Calculated properties

According to rev-vdW-DF2//r2SCAN+rVV10, the reaction GaCl2* → GaCl* + Cl* (decomposition of an adsorbed fragment; the group's Cl moves to a surface N atom that is two bonds from its site, and its Ga atom bonds to a surface Ga atom that is three or more bonds from its site) at two bonded surface atoms (Ga-H and N-GaCl2) on otherwise clean GaN(10-10) (1.32 nm² cell) (remark: not checked against measurements; the surface rearranged as it relaxed) has an E_rxn of 2.12 eV and a reaction energy into the product at the optimal site identified of -0.24 eV. According to harmonic transition-state theory on RPBE//rev-vdW-DF2, the reaction Cu(Me-amd)* → Cu(CH3NC(CH3)NCH2)* + H* on Al-terminated θ-CuAl2(001) precovered with 2.2 Me-amd per nm² (1.83 nm² cell, Me-amd: N,N'-dimethylacetamidinate) (remark: the surface itself rearranges; it may split as it lands; the layer has a lower arrangement that the search missed; the layer rearranges into a higher form than its reference, and a lower one may exist; may be too fast, as any rise to the separated fragments isn't counted) has a lg(k_fwd/s⁻¹) at 200 °C of -1.7, a lg(k_fwd/s⁻¹) at 300 °C of 0.9 and a lg(k_fwd/s⁻¹) at 400 °C of 2.7. At the rev-vdW-DF2 level, the band of the antisymmetric Al-C stretch of CH3 bonded to Al (one mode per cell) at the reacting site after the step O-SiMe3* + AlMe3 → O-AlMe2* + SiMe4 (earlier: SiMe3(NMe2) binds at O-H and loses NMe2 as HNMe2) on OH-terminated α-Al2O3(0001) with 15.3 bridging OH nm⁻² (1.4 nm² cell) (remark: not checked against measurements; the product may have lower forms; less sure, as it couples to atoms that were held) shows an infrared intensity per cell for polarization perpendicular to the surface of 0.5 km/mol. According to HSE06, a substitutional arsenic impurity at the silicon site complexed with a substitutional gallium impurity at the silicon site in α-quartz SiO2 in No. 154 (charge -1, spin 1/2, about C1 symmetry, nucleus: O with 2 Si at 1.60 to 1.61 Å, 4.21 Å from the atom with the most spin) (remark: this charge is never the stable one) has a net p-electron spin within the atom's projector augmented-wave sphere of 0.008 electrons. At the r2SCAN on HSE06 geometries level, a substitutional carbon impurity at the silicon site complexed with a substitutional germanium impurity at the silicon site in β-Si3N4 (charge +1, spin 1/2, about C1 symmetry, nucleus: N with 2 Si at 1.73 to 1.74 Å and 1 Ge at 1.82 Å, 2.74 Å from the atom with the most spin) (remark: in a test radical the isotropic part was over 25% off the all-electron value) shows an isotropic hyperfine parameter A_iso of ¹⁴N of 10.6 MHz and a nitrogen-14 anisotropic hyperfine parameter (A∥ − a)/2 of 5.27 MHz. According to r2SCAN+rVV10//rev-vdW-DF2, WBr5 adsorbed on the silicon-terminated (112) face of tetragonal WSi2 already covered with 6.4 chlorine atoms per square nanometer (1.24 nm² cell) (remark: the same calculation in rev-vdW-DF2 missed its lab check on clean surfaces; the surface itself rearranges; the layer rearranges into a higher form than its reference, and a lower one may exist; the layer has a lower arrangement that the search missed; may include a further rebuilding of the surface; it binds differently on the clean surface) has a change in E_ads with respect to the pristine surface (positive = less strongly bound) of 2.99 eV. At the RPBE//rev-vdW-DF2 level, the reaction Rh(cod)(Cp)* → Rh(cyclo[CH2CH2CHCHCH2CHCHCH])(Cp)* + H* on Rh(211) precovered with 7.9 NH per nm² (1.78 nm² cell, cod: 1,5-cyclooctadiene) (remark: it binds differently on the clean surface) shows a ΔETS relative to the clean surface (gas-phase reference for both) of 1.37 eV. According to HSE06 on r2SCAN geometries, BeSe in No. 216 (in shear on (111) along [1-10], other stresses relaxed) (remark: the same calculation in r2SCAN missed its lab check) has an ideal shear strength (estimated at the r2SCAN peak strain) of 10.6 GPa. At the r2SCAN level, an O atom (bonded to 1 Ga and 3 Zn; 3.92 Å from the defect) at interstitial H (charge -1; as a hydroxyl; nearest metals Zn at 2.5 Å, Zn at 2.6 Å, Zn at 2.7 Å, Zn at 2.8 Å and Zn at 2.9 Å) in amorphous GaZnO_x (Ga/Zn = 1/5) (remark: not checked against measurements; a learned potential made the glass; metals trap two of the electrons, and in HSE06 such forms are almost never as stable as charge +1; includes a lasting rearrangement of the glass; without the cell's charged background, about 0.2 eV higher per unit of positive charge; with the core hole its sign may differ) shows an initial-state ΔBE(O 1s) vs. the O mean in the defect-free film of -0.28 eV and an O 1s binding energy shift in the initial-state approximation, relative to the same atom without the defect of -0.19 eV. At the PBEsol level, carbon interstitial at a 71° mixed dislocation with Burgers vector b = 1/2⟨111⟩ in W in No. 229 (Burgers vector 1/2⟨111⟩, line along ⟨111⟩, glide plane (110), one defect per 8.2 Å of line) (remark: the same calculation in r2SCAN missed its lab check) shows a defect–dislocation interaction energy, with attraction counted as positive of 1.95 eV. At the r2SCAN level, Y on Hf's site next to a vacancy of O in monoclinic HfO2 in P21/c (on the O site with 3 Hf neighbours at a mean 2.08 Å, net spin 0 μB at charge -1 and 1 μB at charge -2) (remark: the pair isn't bound at some charges; one charge would lose its carrier to a band; from an extrapolated curve; such barriers missed their lab check, and real ones can be far lower) shows a Marcus electron-capture barrier, q = -1 of 0.25 eV. At the r2SCAN level, an O atom (bonded to 4 In; 2.54 Å from the defect) at an O vacancy holding one H (charge -1; as H on metal; the missing O was bonded to 3 In; nearest metals In at 1.7 Å, In at 1.9 Å, In at 2.2 Å, In at 3.3 Å and In at 3.7 Å) in amorphous InZnO_x (In/Zn = 2/1) (remark: not checked against measurements; a learned potential made the glass; it may ionize in a larger cell; metals trap two of the electrons, and in HSE06 such forms are almost never as stable as charge +1; without the cell's charged background, about 0.2 eV higher per unit of positive charge; with the core hole its sign may differ) shows an initial-state ΔBE(O 1s) vs. the O mean in the defect-free film of 0.78 eV and an O 1s binding energy shift in the initial-state approximation, relative to the same atom without the defect of 0.09 eV.